Simulation summary

2H-AlN, C interstitial (C_{i}), charge 0, spin 1, about Cs symmetry, nucleus: Al with 3 N at 1.86 to 1.87 Å and 1 C at 1.91 Å, 1.91 Å from the atom with the most spin, mean of 2 alike; r²SCAN on HSE06 geometries (remark: the ground state is unsure); ²⁷Al quadrupolar coupling constant: 5.26 MHz; Voronoi spin population of the atom: 0.079 electrons
alpha-Al2O3 [R-3c, no. 167], N-N pair (N_{O}–N_{O}), charge +2, spin 1, about C1 symmetry, nucleus: Al with 4 O at 1.74 to 2.08 Å and 2 N at 1.94 to 2.08 Å, 1.94 Å from the atom with the most spin; DD-PBE0 on HSE06 geometries; ²⁷Al quadrupolar coupling constant: 6.80 MHz; Voronoi spin population of the atom: 0.041 electrons